DFT results

Ag8S3O [F-43m]; r²SCAN+D3(BJ)-ATM (remark: doubtful: the cell and its end members may not have kept one structure); ΔH$_{mix}$ relative to Ag$_2$O (Pn$\bar{3}$m) and Ag$_2$S (Pn$\bar{3}$m): 30.73 meV/atom
Ag$_4$OS [P$\bar{4}$3m]; SevenNet-l3i5 (machine-learned potential); ΔH$_{mix}$ relative to Ag$_2$O (Pn$\bar{3}$m) and Ag$_2$S (Pn$\bar{3}$m): 45.72 meV/atom